Computed values

We ran DFT (LDA) on Ag3Ge [Pm-3m] (remark: without LO-TO splitting) and found that its highest-frequency Γ mode without LO–TO splitting is 169 cm^-1.
We ran DFT (r2SCAN) on Zn2CaSeO6 [R3] (remark: without LO-TO splitting) and found that its highest-frequency Γ mode without LO–TO splitting is 720 cm^-1.